DFT results

AlH₂(N(CH₃)₃)* → AlH(N(CH₃)₃)* + H* on Rh(111) by harmonic transition-state theory on RPBE//rev-vdW-DF2 -> log10 of the site-normalized backward rate constant in s⁻¹ at unit coverages, 300 °C 12.3
reaction Co(tmeda)Cl2* → Co(CH3N(CH3)CH2CHN(CH3)CH3)Cl2* + H* on Si-terminated CoSi2(111), tmeda: tetramethylethylenediamine by harmonic transition-state theory on r2SCAN+rVV10//rev-vdW-DF2 (remark: the same calculation in rev-vdW-DF2 missed its lab check on barriers; a bond is so stretched that an adsorbate may be little more than its pieces; the path may rise further; the barrier may be too low, as DFT didn't follow the whole path; only an estimate, as no saddle converged) -> log10 of the site-normalized backward rate constant in s⁻¹ at unit coverages, 300 °C -5.8
reaction Cu(CH3CH(CH2)CH3)* + H* → Cu* + CH3CH(CH3)CH3* on Al-terminated θ-CuAl2(001) by harmonic transition-state theory on rev-vdW-DF2 (remark: this method missed its lab check on barriers; the surface itself rearranges) -> log10 of the site-normalized backward rate constant in s⁻¹ at unit coverages, 300 °C 3.5
reaction Cu(P(CH3)3)(Cp)* + O* → Cu(cyclo[CCHCHCHCH])(P(CH3)3)* + OH* on Cu(111) by harmonic transition-state theory on optB88-vdW//rev-vdW-DF2 (remark: the same calculation in rev-vdW-DF2 missed its lab check on barriers) -> log10 of the site-normalized backward rate constant in s⁻¹ at unit coverages, 300 °C 3.1
reaction CH* → C* + H* on Si-terminated C54-TiSi2(111) by harmonic transition-state theory on optB88-vdW//rev-vdW-DF2 (remark: the same calculation in rev-vdW-DF2 missed its lab check on barriers; the surface itself rearranges) -> log10 of the site-normalized backward rate constant in s⁻¹ at unit coverages, 300 °C 4.8
SiCl₃I_ads → SiCl₃_ads + I_ads on silicon-terminated TaSi₂(101̄2) by harmonic transition-state theory on rev-vdW-DF2 (remark: this method missed its lab check on barriers; the surface itself rearranges) -> log10 of the site-normalized backward rate constant in s⁻¹ at unit coverages, 300 °C -1.8
H-elimination step SiH₂OCH(CH₂N(CH₃)₂)(CH₃)(ad) → SiHOCH(CH₂N(CH₃)₂)(CH₃)(ad) + H(ad) on the Ni/Si termination of NiSi(111) by harmonic transition-state theory on RPBE//rev-vdW-DF2 (remark: the surface itself rearranges; the barrier may be too low, as DFT didn't follow the whole path) -> log10 of the site-normalized backward rate constant in s⁻¹ at unit coverages, 300 °C 7.7
the reaction AlHBr2* → AlHBr* + Br* on Mo(110) by harmonic transition-state theory on r2SCAN+rVV10//rev-vdW-DF2 (remark: the same calculation in rev-vdW-DF2 missed its lab check on barriers; a bond is so stretched that an adsorbate may be little more than its pieces; the saddle is mainly another motion than the bond's breaking) -> log10 of the site-normalized backward rate constant in s⁻¹ at unit coverages, 300 °C 6.5